Simulation summary

crystal; case; theory; remark; binding energy of occupied level 13 (counted from the highest, with levels of like energy grouped) [eV]; binding energy of occupied level 14 (counted from the highest, with levels of like energy grouped) [eV]; binding energy of occupied level 15 (counted from the highest, with levels of like energy grouped) [eV]; binding energy of occupied level 16 (counted from the highest, with levels of like energy grouped) [eV]; binding energy of occupied level 17 (counted from the highest, with levels of like energy grouped) [eV]; binding energy of occupied level 18 (counted from the highest, with levels of like energy grouped) [eV]
gaseous Hf(NMe2)(OH)2; name: (dimethylamido)dihydroxohafnium; G0W0@ωB97X-D3(BJ)//ωB97X-D3(BJ); not checked against measurements; 17.2; 19.8; 22.7; 27.0; 29.6; 39.2
gaseous Ru(MeCp)2; name: bis(methylcyclopentadienyl)ruthenium; G0W0@ωB97X-D3(BJ)//ωB97X-D3(BJ); not checked against measurements; 14.6; 14.7; 16.6; 17.5; 17.9; 21.3